Simulation summary

According to LDA, a parallel bilayer of Bi2SeTe2 midway between AbCaB CaBcA and AbCaB AbCaB stacking (sites lettered from the bottom, anions in capitals) (remark: not checked against measurements) has an energy relative to AbCaB CaBcA stacking of 65.54 meV per unit cell and an interlayer spacing between the facing atomic planes of 2.999 Å.